formula  symmetry  case  functional  result
Y2MgPt4Ge3  P-4m2  -  DFT-r2SCAN  absorption cross section per unit volume of a small sphere in water from 400 to 700 nm 20 μm²/μm³; absorption cross section per unit volume of a small sphere in water from 700 to 1350 nm 8.1 μm²/μm³
Mg4NiCu2  R-3m  -  DFT-r2SCAN  heat of formation -0.04 eV/atom
TiV5Mn4  P4/mmm  -  DFT-r2SCAN  heat of formation -0.16 eV/atom
Sn5Te4Se  I4/mmm  recoil-free γ-ray resonance absorption by tin-119  r2SCAN+rVV10  mean IS (vs. CaSnO3 or SnO2) 3.53 mm/s